Within DFT-r2SCAN, a neutral vacancy on the Zn sublattice in Sn2ZnO3 (space group Pmn21, orthorhombic) (24-atom host supercell, chemical potentials taken from the elemental phases) (remark: doubtful: it includes the strain energy of another functional's geometry) is found to have a formation energy E_f of 2.47 eV.
Within vdW-DF3-opt2, a neutral vacancy on the Ba sublattice (7-fold site) in Ba2CdBi2 (space group Cmc21, orthorhombic) (30-atom host supercell, chemical potentials taken from the elemental phases) (remark: doubtful: it includes the strain energy of another functional's geometry) is found to have a formation energy E_f of 3.71 eV.
Within DFT (LDA), a neutral vacancy on the Se sublattice (site 6 of 6) in Cd4SSe3 (space group Pm, monoclinic) (32-atom host supercell, chemical potentials taken from the elemental phases) (remark: doubtful: it includes the strain energy of another functional's geometry) is found to have a formation energy E_f of 3.15 eV.
Within r2SCAN+D3(BJ), a neutral H interstitial in PH4Br (space group P4/nmm, tetragonal) (48-atom host supercell, chemical potentials taken from the elemental phases) is found to have a formation energy E_f of 2.43 eV.
A neutral In antisite on the Nb site (site 5 of 5) in Nb12InSb3 (space group Pmmm, orthorhombic) (32-atom host supercell, chemical potentials taken from the elemental phases) was studied in DFT-HSE06 (remark: doubtful: it includes the strain energy of another functional's geometry), where its formation energy E_f equals 0.97 eV.
A neutral Nb antisite on the Hf site (site 2 of 3) in Hf3Ta4NbC8 (space group Cm, monoclinic) (48-atom host supercell, chemical potentials taken from the elemental phases) was studied in MACE-MPA-0 (machine-learned potential), where its formation energy E_f equals 1.05 eV.
Within DFT-PBEsol, a neutral vacancy on the Ti sublattice (site 1 of 2) in Ti3CrPt12 (space group P4/mmm, tetragonal) (32-atom host supercell, chemical potentials taken from the elemental phases) is found to have a formation energy E_f of 3.82 eV.
A neutral vacancy on the Sb sublattice (site 3 of 4) in In3Ga4Sb7 (space group I-4m2, tetragonal) (28-atom host supercell, chemical potentials taken from the elemental phases) was studied in r2SCAN+D3(BJ), where its formation energy E_f equals 3.38 eV.
Within SCAN+rVV10, a neutral vacancy on the In sublattice (site 2 of 7) in In7GaSe7S (space group Pm, monoclinic) (32-atom host supercell, chemical potentials taken from the elemental phases) (remark: doubtful: it includes the strain energy of another functional's geometry) is found to have a formation energy E_f of 2.84 eV.
Within DFT-HSE06, a neutral vacancy on the Cr sublattice in TiCrC (space group R3m, rhombohedral) (36-atom host supercell, chemical potentials taken from the elemental phases) (remark: doubtful: it includes the strain energy of another functional's geometry) is found to have a formation energy E_f of 1.03 eV.
Within rMS-RPBEl, a neutral La interstitial in Mg2LaZn4 (space group I4/mmm, tetragonal) (28-atom host supercell, chemical potentials taken from the elemental phases) (remark: doubtful: it includes the strain energy of another functional's geometry) is found to have a formation energy E_f of 5.24 eV.
Within SevenNet-0 (machine-learned potential), a neutral vacancy on the Gd sublattice in KGdPdO3 (space group C2/m, monoclinic) (36-atom host supercell, chemical potentials taken from the elemental phases) is found to have a formation energy E_f of 8.68 eV.
Within DFT-r2SCAN, a neutral Zr vacancy (13-fold site) in Zr4PdAg (space group P4/mmm) (24-atom cell, from the pure elements) is found to have a formation energy E_f of 3.14 eV.
A neutral Nb vacancy in Nb4NiGa (space group P4/mcc) (24-atom cell, from the pure elements) was studied in DFT-PBEsol, where its formation energy E_f equals 3.40 eV.
A neutral Hf interstitial in Hf2CSn (space group R-3m, rhombohedral) (28-atom host supercell, chemical potentials taken from the elemental phases) was studied in r2SCAN+SOC (remark: doubtful: it includes the strain energy of another functional's geometry), where its formation energy E_f equals 4.50 eV.
A neutral vacancy on the Sr sublattice in Sr2BiF2 (space group I4/mmm, tetragonal) (25-atom host supercell, chemical potentials taken from the elemental phases) was studied in DFT-HSE06 (remark: doubtful: it includes the strain energy of another functional's geometry), where its formation energy E_f equals 3.93 eV.
Within DFT-PBEsol, a neutral vacancy on the Hf sublattice (next to 3 C and 3 N) in Hf3ZrC2N2 (space group C2/m, monoclinic) (32-atom host supercell, chemical potentials taken from the elemental phases) is found to have a formation energy E_f of 5.56 eV.
Within optPBE-vdW, a neutral Ba antisite on the Sr site (next to 6 Ba and 6 Sr) in Ba2Sr7 (space group P-31m, trigonal) (supercell of 27 atoms, under barium-rich conditions) (remark: doubtful: it includes the strain energy of another functional's geometry) is found to have a formation energy E_f of 0.03 eV.
A neutral vacancy on the Ga sublattice (site 1 of 2) in Zn3Ga2Se6 (space group R3, rhombohedral) (44-atom host supercell, chemical potentials taken from the elemental phases) was studied in DFT-PBEsol, where its formation energy E_f equals 4.13 eV.
A neutral vacancy on the In sublattice (site 3 of 3) in In3Al2P4Sb (space group Cm, monoclinic) (30-atom host supercell, chemical potentials taken from the elemental phases) was studied in DFT-r2SCAN, where its formation energy E_f equals 4.38 eV.
A neutral S vacancy in SnPt2SSe5 (space group P3m1) (36-atom cell, from the pure elements) was studied in SCAN+rVV10 (remark: doubtful: it includes the strain energy of another functional's geometry), where its formation energy E_f equals 2.30 eV.
A neutral vacancy on the Pt sublattice (site 6 of 7) in Pt13Ag3 (space group Amm2, orthorhombic) (supercell of 32 atoms, under platinum-rich conditions) was studied in DFT-PBEsol, where its formation energy E_f equals 1.18 eV.
A neutral Cr vacancy in WCr2PtN (space group P4/mmm) (40-atom cell, from the pure elements) was studied in DFT-PBEsol, where its formation energy E_f equals 0.97 eV.
A neutral Ge vacancy in Mn4FeGe3 (space group P-31m) (32-atom cell, from the pure elements) was studied in MACE-MPA-0 (machine-learned potential), where its formation energy E_f equals 2.04 eV.
Within MACE-MPA-0 (machine-learned potential), a neutral vacancy on the Sr sublattice in SrTeO4 (space group I41/a, tetragonal) (24-atom host supercell, chemical potentials taken from the elemental phases) is found to have a formation energy E_f of 9.97 eV.
Within DFT-HSE06, a neutral Ta antisite on the Nb site (site 2 of 4) in HfTaNb6 (space group Amm2, orthorhombic) (32-atom host supercell, chemical potentials taken from the elemental phases) (remark: doubtful: it includes the strain energy of another functional's geometry) is found to have a formation energy E_f of 0.02 eV.
A neutral vacancy on the Ge sublattice (site 1 of 2) in Y2Ge (space group P31m, trigonal) (supercell of 27 atoms, under yttrium-rich conditions) was studied in r2SCAN+SOC (remark: doubtful: it includes the strain energy of another functional's geometry), where its formation energy E_f equals 1.35 eV.
A neutral vacancy on the Mg sublattice (site 2 of 3) in Mg3Cd3S2Se4 (space group Cm, monoclinic) (36-atom host supercell, chemical potentials taken from the elemental phases) was studied in DFT-HSE06 (remark: doubtful: it includes the strain energy of another functional's geometry), where its formation energy E_f equals 6.07 eV.
Within DFT-r2SCAN, a neutral Al antisite on the Ge site in LaAlGe (space group P63/mmc, hexagonal) (48-atom host supercell, chemical potentials taken from the elemental phases) is found to have a formation energy E_f of 0.56 eV.
A neutral Rh antisite on the Ca site in Ca2Rh3AlSi4 (space group P-4m2, tetragonal) (30-atom host supercell, chemical potentials taken from the elemental phases) was studied in vdW-DF3-opt1 (remark: doubtful: it includes the strain energy of another functional's geometry), where its formation energy E_f equals 2.09 eV.
Within r2SCAN+SOC, a neutral Hf vacancy (site 3 of 3) in Hf3VC2As2 (space group P3m1) (32-atom cell, from the pure elements) (remark: doubtful: it includes the strain energy of another functional's geometry) is found to have a formation energy E_f of 5.02 eV.
Within SOGGA11, a neutral vacancy on the Sc sublattice in Y2Sc2In3N7 (space group C2/m, monoclinic) (42-atom host supercell, chemical potentials taken from the elemental phases) (remark: doubtful: it includes the strain energy of another functional's geometry) is found to have a formation energy E_f of 10.39 eV.